With G0W0@ωB97X-D3(BJ)//ωB97X-D3(BJ), we obtain for gaseous Sb(SiMe3) (name: (trimethylsilyl)antimony) (remark: not checked against measurements) a vertical ionization energy from occupied level 7 (counted from the HOMO, degenerate levels as one) of 14.0 eV, a vertical ionization energy from occupied level 8 (counted from the HOMO, degenerate levels as one) of 14.4 eV, a vertical ionization energy from occupied level 9 (counted from the HOMO, degenerate levels as one) of 14.8 eV, a vertical ionization energy from occupied level 10 (counted from the HOMO, degenerate levels as one) of 15.2 eV, a vertical ionization energy from occupied level 11 (counted from the HOMO, degenerate levels as one) of 16.4 eV and a vertical ionization energy from occupied level 12 (counted from the HOMO, degenerate levels as one) of 17.4 eV.
Calculations on an interstitial Ge atom close to the interface of HfO2/SiO2 with Si0.75Ge0.25(001) pseudomorphically strained to Si (0.3 Å into the Si0.75Ge0.25 from interface 4, the lower (001) face of Si0.75Ge0.25 against SiO2, bonded to 3 Ge + 2 Si at charge +2, bonded to 1 Ge + 1 H + 1 Si at charge -1) with HSE (remark: one site in one model; one charge is only metastable; the defect moves or rebonds away from this site; this method missed its lab check) yield an energy of the +2/0 transition level relative to the valence-band edge of Si0.75Ge0.25 of -0.23 eV, an EC − Et (+2/0, Si0.75Ge0.25) of 1.14 eV, a (+2/0) charge transition level above the a-HfO2 VBM of 3.28 eV, a trap depth below the conduction band of amorphous HfO2, +2/0 transition of 2.28 eV, a (+2/0) charge transition level above the a-SiO2 VBM of 3.84 eV and a trap depth below the conduction band of amorphous SiO2, +2/0 transition of 3.63 eV.
Calculations on the Cd–Zn complex (Cd_Ga–Zn_Ga) in zincblende GaP (space group No. 216) (most stable geometry for each charge state) with HSE (remark: not checked against measurements) yield a relaxation volume for q = -1, EF at the VBM of 8.7 Å³, a relaxation volume at charge -1, Fermi level at the bottom of the conduction band of 11.9 Å³, a min. slope of formation energy vs. (001) biaxial tensile strain across orientational variants of the defect, q = -1, EF = VBM of -72 meV/%, a max. slope of formation energy vs. (001) biaxial tensile strain across orientational variants of the defect, q = -1, EF = VBM of -19 meV/%, a rate of change of the formation energy with uniaxial-stress tensile strain along [110], q = -1, Fermi energy at the valence band edge, lowest value over orientations of -46 meV/% and a strain coefficient of the formation energy (tension positive) for uniaxial loading along [110] with free lateral relaxation, most positive over orientations, charge -1, Fermi level at EV of 27 meV/%.
With HSE06 on r2SCAN geometries, we obtain for an O atom (bonded to 3 In; 3.70 Å from the defect) at two interstitial H from a split H2 (charge 0; as one H on metal and a hydroxyl; the metals nearest to either H are Zn at 1.6 Å, Zn at 2.4 Å, Zn at 2.5 Å, In at 2.6 Å and In at 2.7 Å) in amorphous indium-zinc oxide (1:5 In:Zn) (remark: such values missed their lab check; a learned potential made the glass; includes a lasting rearrangement of the glass) a C_Q(¹⁷O) of 3.70 MHz.
With harmonic transition-state theory on rev-vdW-DF2, we obtain for the reaction Hf(CH3)2Cp2* → Hf(CH3)2(Cp)* + (Cp)* on Si-terminated HfSi(210) (axes b < c < a) (remark: this method missed its lab check on barriers; DFT didn't follow the whole path) a log₁₀ of the forward rate constant kf (s⁻¹) at 200 °C of -0.2, a log₁₀ of the forward rate constant kf (s⁻¹) at 300 °C of 1.9, a log₁₀ of the forward rate constant kf (s⁻¹) at 400 °C of 3.4, a common logarithm of the rate constant of the back reaction in s⁻¹ per site, at 300 °C and unit coverages of -8.4 and a log10 of the reactive sticking probability at 300 °C of -5.4.
Calculations on the band of the antisymmetric deformation of CH3 bonded to Si (mixed with the umbrella of CH3 bonded to N; 4 modes per cell) at the reacting site after the step SiMe2(NMe2)2 → SiMe2(NMe2)* + NMe2* on clean (-111) facet of m-HfO2 (simulation cell of 1.3 nm²) with GGA-PBEsol (remark: not checked against measurements; the product may have lower forms; rough, from few k-points) yield an IIR per cell (in-plane, x + y) of 13 km/mol.
Calculations on a ferroelectric o-phase (Pca21) Hf0.5Zr0.5O2 (111) layer between two grounded Re (0001) contacts (6-cation-layer ordered-alloy film, hcp Re coherently strained to it, single domain, atomically abrupt interfaces, cubic fluorite as the polarization reference) with r2SCAN+rVV10 (remark: this method missed its lab check; includes any change in the interface's bonding) yield a ferroelectric modulation of the electron barrier height (polarisation away from minus towards the electrode) of -0.15 eV and a λ_eff of the electrode/film interface of -0.020 Å.
With CCSD(T)//ωB97X-D3(BJ), we obtain for Cl-atom loss on electron ionization of gaseous TaCl4(OH) (products: TaCl3(OH)⁺ + Cl + 2 e⁻) (remark: not checked against measurements) a thermochemical reaction threshold ΔE(0 K) of 10.51 eV.
Calculations on an ordered monolayer of the sulfonic acid C12H26O3S (R-SO3H → RSO3* + ½ H2, R = dodecyl) on bare (110) surface of RuAl (3.19 molecules/nm², 2 per cell) with r2SCAN+rVV10 on rev-vdW-DF2 geometries (remark: not checked against measurements; r2SCAN+rVV10's magnetism here may be an artefact) yield an energy change per molecule on reaction of the gas with the uncoated surface (negative if energy is released) of -2.65 eV and a work function of the bare surface of 4.81 eV.
With PBEsol on HSE06 geometries, we obtain for the Fe–Li complex (Fe_Ga–Li_Ga) in alpha-GaN (charge -1, spin 3, about Cs symmetry, nucleus: Fe with 4 N at 1.88 to 2.00 Å, part of the defect and with the most spin) (remark: a state with opposed spins is lower; not HSE06's ground state; not a gapped ground state in this method) a spin density integrated over the atom's Voronoi cell of 3.805 electrons.
Calculations on the aqueous cleavage of the Si-O bond of Si(OH)3-OB(OH)2 (a cluster model of borosilicate glass) by HF with H3PO4 (3 further explicit waters, etchant at 1 mol/L, its parts already together, associative path) with LC-ωPBE-D3(BJ)/SMD//B3LYP-D4 (remark: this method missed its lab check) yield a relative free energy of the product complex (PC) at 25 °C, with the sum of the isolated reactants set to zero of -1.0 kJ mol⁻¹.
With LAK on r2SCAN geometries, we obtain for an O atom (neighbours Ga at 1.88 Å (which has 4 O), In at 2.10 Å (6 O), In at 2.25 Å (5 O), Zn at 2.44 Å (5 O); 3.33 Å from the defect) at an O vacancy (charge +2; the missing O was bonded to 3 In and 1 Ga; nearest metals Ga at 2.0 Å, In at 2.3 Å, In at 2.4 Å, In at 2.9 Å and In at 3.5 Å) in a-InGaZnO (In:Ga:Zn = 10:1:1) (remark: such values missed their lab check; a learned potential made the glass; includes a lasting rearrangement of the glass) a C_Q(¹⁷O) of 4.02 MHz and a quadrupolar asymmetry parameter ηQ of 0.35.
Calculations on the reaction Hf(HCOO)4* → Hf(HCOO)4(g) at the added Hf atom (originally bonded to 6 F) on HfF4(100) with a single HfF4 unit added (cell area 1.52 nm²) with HSE06-D3(BJ)//r2SCAN+rVV10 (remark: not checked against measurements) yield a desorption energy (E_des) of the etch product of 3.32 eV.
Calculations on the etch step *RuO + *O → RuO2(g) (the Ru is an adatom, and takes O from the terrace) on Ru(10-10) at a terrace loading of 9.8 O/nm² (cell area 0.92 nm²) with r2SCAN+rVV10 (remark: a structure isn't fully relaxed; another form of the site takes a further ligand with no barrier; its electronic state is in doubt; r2SCAN+rVV10's magnetism here may be an artefact; the open-shell product is less sure) yield a zero-point energy correction to the reaction energy, products separated of -0.05 eV.
Calculations on the reaction Cu(P(CH3)3)(Cp)* + H* → Cu(P(CH3)3)* + CpH* on Al-terminated θ-CuAl2(001) precovered with 16.4 H per nm² (A = 1.83 nm²) with optB88-vdW//rev-vdW-DF2 (remark: the same calculation in rev-vdW-DF2 missed its lab check on clean surfaces' barriers; the surface itself rearranges; the layer rearranges into a higher form than its reference, and a lower one may exist; the barrier may be too high, as the path starts above the reactants' lowest state; may include a further rebuilding of the surface; DFT didn't follow the whole path) yield an activation energy Ea (reference: reactants adsorbed separately) of 0.82 eV.
Calculations on a Ga atom (bonded to 4 O; 2.92 Å from the defect) at an O vacancy holding two H (charge 0; as two H on metals; the missing O was bonded to 2 In, 1 Ga and 1 Zn; nearest metals In at 2.0 Å, In at 2.2 Å, Ga at 2.3 Å, Zn at 2.8 Å and Ga at 3.3 Å) in a-InGaZnO (In:Ga:Zn = 3:1:2) with r²SCAN (remark: such values missed their lab check; a learned potential made the glass; includes a lasting rearrangement of the glass) yield a C_Q (e²qQ/h) of ⁷¹Ga of -18.9 MHz and a quadrupolar asymmetry parameter ηQ of 0.42.
With dielectric-dependent r2SCAN hybrid on r2SCAN geometries, we obtain for As_O at a perfect a-type screw dislocation in the basal plane in ZnO (space group No. 186) (Burgers vector 1/3⟨11-20⟩, line along ⟨11-20⟩, core structure: shuffle set, in the middle of a six-membered ring, one defect per 12.9 Å of line) (remark: the same calculation in r2SCAN missed its lab check in Si; the core shifts or is rebuilt, so it depends on the defects' spacing) a dislocation binding energy with the Fermi level at the middle of the band gap, positive if attractive, defect charge +1 in the bulk and +3 at the dislocation core of 2.94 eV.
Calculations on the reaction Ni(CH2CHCH2)2* → Ni(CH2CHCH2)(CH2CCH2)* + H* on Si-terminated NiSi2(111) precovered with 5.2 CH2CHCH2 per nm² (1.15 nm² cell) with harmonic transition-state theory on rev-vdW-DF2 (remark: this method missed its lab check on clean surfaces' barriers; the layer has a lower arrangement that the search missed; the surface itself rearranges; the search may have missed a lower arrangement of the layer; may be too fast, as any rise to the separated fragments isn't counted) yield a log10 of the reactive sticking coefficient at 300 °C, neglecting site blocking by the layer of -21.7.
Calculations on the reaction Ni(Me-amd)2(g) + 15 O3(g) → Ni(s) + 4 CO2(g) + 4 HCN(g) + 15 O2(g) + 7 H2O(g) (Me-amd: N,N'-dimethylacetamidinate) with ωB97M(2) with measured sublimation enthalpies (remark: the same calculation in ωB97M-V missed its lab check) yield a change in enthalpy on reaction, ΔH, at 298 K of -56.23 eV.
Calculations on a surface In atom (bonded to 4 O, and to F of the adsorbate; 0.8 Å below the adsorbate-free surface's top heavy atom; one of 2 alike) beside reacted NF3 (split into NO (with O from the slab, on O) and 3 × F (on In)) on clean (111) facet of bixbyite-structured In2O3 (areal coverage of 0.56 per square nanometer) with r2SCAN+rVV10 (remark: other products may be lower) yield a min. In-O bond distance of 2.09 Å, a length of the longest indium–oxygen bond of 2.24 Å and an In(surface)-F(adsorbate) bond distance of 2.20 Å.
Calculations on the reaction SiH3CH3* → SiH2CH3* + H* on Co/Si-terminated CoSi(100) precovered with 0.6 iPr-dad per nm² (1.56 nm² cell, iPr-dad: 1,4-diisopropyl-1,4-diazabutadiene) with RPBE//rev-vdW-DF2 (remark: an adsorbed state may be short-lived; it may split as it lands) yield a forward barrier Ea,fwd, referenced to the adsorbed reactant of 0.35 eV.
With PBEsol on r2SCAN+rVV10 geometries, we obtain for a free-standing (101) film of 8 cation layers cut from polar orthorhombic (Pca21) Hf0.5Zr0.5O2 (polar axis c, Hf and Zr in alternate planes, 1×2 cell, with 1 × (OH⁻ added on the positive face and H⁺ added on the negative face) per 74 Å² cell) (remark: not checked against measurements; includes the effect of the field from its faces' net charge; the bare film is only metastable) a H2O uptake energy of the bare film, normalised to the number of charge pairs placed on its faces (negative if favourable) of -3.327 eV.
Calculations on Si adatom on free-standing monolayer InSe with HSE (remark: a further charge may be stable) yield a most stable charge state for EF at midgap of 1 e, a q_max (stable charge states) of 2 e and a lowest stable charge state of -1 e.
With RPBE, we obtain for interface diffusion of W along the Rh(111)‖3C-SiC(111) coincidence interface (Si-terminated 3C-SiC) (periodic interface cell with 4:3 surface cells, 30° between the lattices, SiC strain 0.7% × 0.7%) (remark: the same calculation in r2SCAN missed its lab check; an idealized interface) a Q along [-101] (formation + migration) of 3.47 eV, a Q along [1-21] (formation + migration) of 3.47 eV, an activation energy difference relative to bulk diffusion, along the easiest direction of -0.43 eV and a difference between grain-boundary and bulk activation energies plus segregation energy (lowest-barrier direction) of -0.51 eV.
Calculations on NbBr5 adsorbed on I-precovered (5.2 nm⁻²) Si-terminated NbSi2(10-12) (A = 1.53 nm²) with optB88-vdW//rev-vdW-DF2 (remark: the same calculation in rev-vdW-DF2 missed its lab check on clean surfaces; an adsorbed state may be short-lived; it may split as it lands; it binds differently on the clean surface) yield an adsorption energy difference from the bare surface (positive if weaker) of 1.66 eV.
With optB88-vdW//rev-vdW-DF2, we obtain for the elementary step SiH3Cl(ads) → SiH3(ads) + Cl(ads) on CH2CHCH2-precovered (2.9 nm⁻²) δ-Ni2Si(100) with Ni termination, indexed in the b < a < c setting (A = 1.05 nm²) (remark: the same calculation in rev-vdW-DF2 missed its lab check on clean surfaces' barriers; the barrier may be too high, as the path starts above the reactants' lowest state; the layer rearranges into a higher form than its reference, and a lower one may exist; the barrier may be too low, as DFT didn't follow the whole path) a transition-state energy relative to the gas-phase reactant of -0.16 eV and a transition-state destabilisation relative to the clean surface, both energies referenced to the gas (positive = less stable) of 0.89 eV.
With rev-vdW-DF2, we obtain for an adjacent Co-on-W and O-on-Se substitution pair in suspended monolayer 2H-WSe2 a most stable charge state for EF at midgap of 0.00 e.
With r2SCAN+rVV10, we obtain for a shorted metal-ferroelectric-metal structure of Pca2_1 HfO2(001) with Ti-terminated TiN(111) as top and bottom electrodes (monodomain film 10 cation layers thick, rock-salt TiN strained into registry with it, atomically sharp interfaces, cubic fluorite taken as zero polarization, layer count starting next to the electrode that P points away from) (remark: not checked against measurements) an out-of-plane polar cation–anion displacement δz in cation plane 8 of 0.29 Å and an out-of-plane polar cation–anion displacement δz in cation plane 9 of 0.29 Å.
With DD-PBE0 on HSE06 geometries, we obtain for N on O's site next to P on Si's site in ZrSiO4 (space group I41/amd) (charge -1, spin 1/2, about C1 symmetry, nucleus: O with 1 Si at 1.61 Å and 2 Zr at 2.19 to 2.21 Å, 2.21 Å from the atom with the most spin) (remark: this charge is never the stable one; the sign means little, as η is near 1) a ¹⁷O nuclear quadrupole coupling e²Qq/h of -2.71 MHz.
Calculations on N on P's site next to a vacancy of In in zinc-blende InP (space group F-43m) (charge -2, spin 1/2, about Cs symmetry, nucleus: In with 4 P at 2.55 to 2.58 Å, 2.56 Å from the atom with the most spin, mean of 2 alike) with DD-PBE0 on HSE06 geometries (remark: the isotropic part lacks core polarization) yield a ¹¹⁵In isotropic hyperfine constant of -80.1 MHz and an anisotropic ¹¹⁵In hyperfine interaction constant b (A∥ = a + 2b) of -2.03 MHz.
Calculations on a free-standing La2O3 (0001) thin film of 6 cation layers (hexagonal, P-3m1) (indexed on a 3.9 × 3.9 × 6.1 Å cell, 2×2 cell, bare, doped with 1 Hf for La and 1 N for O per 53 Å² cell, dopants in the outermost cation layer) with r2SCAN on r2SCAN+rVV10 geometries (remark: not checked against measurements; includes a lasting rearrangement of the host) yield a solution energy (taking up monoclinic HfO2 and NH3 and giving off hexagonal La2O3 and H2O) of 2.986 eV per Hf and a change in vacuum-level offset upon doping (face nearer the dopants minus far face) of -0.45 eV.
With CCSD(T)//ωB97X-D3(BJ), we obtain for the protolytic elimination of HF from MoF6 + PH3 to form Mo(PH2)F5 in the gas phase (remark: the same calculation in ωB97M-V missed its lab check on transition metals' reaction enthalpies) an enthalpy of reaction at 298 K of 69.5 kJ mol⁻¹.